Calculated properties

crystal; symmetry; system; functional; remark; result; measured
MoGeSi; P2₁/m, No. 11; -; DFT (PBE); -; DOS within ~0.4 eV of EF 0.132 states/eV per atom; -
rutile VO2; P42/mnm; (001) surface, 4.2 Å film; WC; -; net spin moment 0.11 μ_B/atom; -
ordered Sc₀.₅Al₀.₅N; P4/mmm, No. 123; -; HSE06 hybrid DFT; -; calculated lowest direct band-gap energy E_dir 1.765 eV; -
LiRhAl₂ intermetallic; Fm3̄m, No. 225; -; DFT (PBE); -; DOS within ~0.4 eV of EF 0.375 states/eV per atom; -
Li2MnNiO4; I-4m2; -; DFT (PBE); -; "DOS within ~0.4 eV of EF 0.249 states/eV per atom; DOS spin polarization near EF 26.16 %; maximum local spin moment 3.270 μ_B"; -
NbMoReS₆ (niobium molybdenum rhenium sulfide); -; V_S⁰ defect (next to 2 Nb and 1 Re) in a sheet, 27-atom simulation cell; DFT (PBE); -; ionization potential 5.61 eV; -
R-niobium pentoxide; -; (100) slab, slab thickness = 19.3 Å; RPBE; -; calculated lowest direct band-gap energy E_dir 1.734 eV; bulk Nb2O5 (orthorhombic, Pbam): band gap = 3.5 eV
MgCd2ZnS4; I-4; -; HSE06@PBE; -; calculated VBM–CBM gap 2.87 eV; -
SrPtAs (strontium platinum arsenide); P6₃/mmc, No. 194; (112̄0) slab, slab thickness = 8.6 Å; DFT (PBE); -; surface energy 0.85 J/m²; -
TaNb₂VO₈ (tantalum niobium vanadium oxide); P1̄, No. 2; -; r2SCAN meta-GGA; doubtful: it includes the strain energy of another functional's geometry; mixing energy relative to TaNb₃O₈ and TaV₃O₈ in the C2/m structure -58.40 meV atom⁻¹; -
PbSbS₂Br; C2/m, No. 12; -; r2SCAN meta-GGA; -; "a-axis lattice constant 13.96 Å; b 4.035 Å; cell length c 10.32 Å"; -
TaNbCN; R3m, No. 160; (112̄0) slab, slab thickness = 4.7 Å; DFT (PBEsol); -; work function φ 4.19 eV; -
AgLiS; F-43m; -; PBE+D3; -; "Hill shear modulus 17.05 GPa; VRH-averaged elastic modulus E 46.62 GPa; elastic modulus C11 82.87 GPa; elastic modulus C12 46.32 GPa; elastic modulus C44 16.28 GPa; Poisson's ratio (Voigt–Reuss–Hill average) 0.367"; -
AgCuI2; P3m1; -; r2SCAN+rVV10; -; "calculated maximum gap around the Fermi energy 1.468 eV; calculated gap between the highest occupied and lowest unoccupied levels 1.468 eV"; -
KSbSe₂; P2/c, No. 13; -; HSE06@PBE; -; calculated VBM–CBM gap 1.80 eV; -
titanium orthosilicate; C2/m, No. 12; V_Ti⁰ defect, 36-atom simulation cell, with respect to the elemental phases; DFT (PBE); doubtful: it includes the strain energy of another functional's geometry; E_form 12.37 eV; -
ordered Y₂Mg₀.₅Zn₀.₅S₄; F4̄3m, No. 216; -; DFT (PBEsol); -; "calculated maximum gap around the Fermi energy 1.038 eV; calculated gap between the highest occupied and lowest unoccupied levels 1.038 eV"; -
selenium; P3₁21, No. 152; V_Se⁰ defect, 27-atom simulation cell; PBE+D3; doubtful: the moment doesn't fit the electron count, so bands are partly filled on this k-mesh; "total spin magnetic moment of the cell 0.564 μ_B; maximum local spin moment 0.149 μ_B"; -
ordered Ge₀.₅Si₀.₅P; Cm, No. 8; -; DFT (PBEsol); -; min. optical phonon freq. at Γ (imag. as negative) 106.9 cm⁻¹; -
ZrTiHf₄S₁₂ (zirconium titanium hafnium sulfide); -; sheet; DFT (PBEsol); -; "⟨dNN⟩ 2.488 Å; thickness between the outermost atoms 2.920 Å; a-axis lattice constant 7.141 Å; b 9.417 Å; average distance between Zr and its 6 nearest neighbours 2.542 Å; average distance between Ti and its 6 nearest neighbours 2.438 Å"; -
Zr2SiGeO8; C2; neutral Ge-on-Zr antisite (site 2 of 2), 24-atom cell, from the pure elements; r2SCAN meta-GGA; -; E_form 8.21 eV; -
AgCu₂AuSn₂ intermetallic; I4mm, No. 107; -; PET-MAD-S 1.6 (machine-learned potential); -; atomic volume 18.3 Å³ per atom; -
half-Heusler TiCoSb; F-43m; (110) surface, 8.3 Å film; DFT (PBEsol); -; calculated lowest direct band-gap energy E_dir 0.286 eV; -
ordered Si₂.₅Ge₀.₅C; I4̄2m, No. 121; -; PET-OMAD-S (machine-learned potential); -; atomic volume 14.8 Å³ per atom; -
Pd2Ni3; -; (100) film, about 7 Å thick ({211} on the underlying cubic axes), with Pt for the outermost Pd; PW91; -; net spin moment 0.57 μ_B/atom; -
AuCu2; P-3m1; -; DFT (PBE); -; "DOS within ~0.2 eV of EF 0.309 states/eV per atom; ⟨vF⟩ 10.30 10⁵ m/s"; -
B₂GaAl₂P₅; R3m, No. 160; -; DFT (PBEsol); -; "density 2.985 g/cm3; ⟨dNN⟩ 2.126 Å; a-axis lattice constant 3.583 Å; cell length c 45.05 Å; average distance between B and its 4 nearest neighbours 2.105 Å"; -
ordered Ta₀.₂₅Nb₀.₇₅As₀.₂₅P₀.₇₅; Cm, No. 8; Ge_P defect (site 3 of 3), site fraction 1/9; r2SCAN+D3(BJ)-ATM; -; DOS within ~0.4 eV of EF 0.269 states/eV per atom; -
InGaTe2; Pm; neutral In vacancy (site 3 of 3), 24-atom cell, from the pure elements; PBE+D4; doubtful: it includes the strain energy of another functional's geometry; E_form 0.42 eV; -
ordered Mg₀.₈Cd₀.₂O; Immm, No. 71; -; DFT (PBEsol); -; direction-averaged hole mass mh (harmonic mean) 1.776 mₑ; -
Pb₃GeSe₄; -; sheet; HSE06@PBE; -; calculated VBM–CBM gap 1.71 eV; -
In3Al2GaN6; Cm; neutral Al vacancy, 36-atom cell; HSE06 hybrid DFT; doubtful; calculated maximum gap around the Fermi energy 0.311 eV; -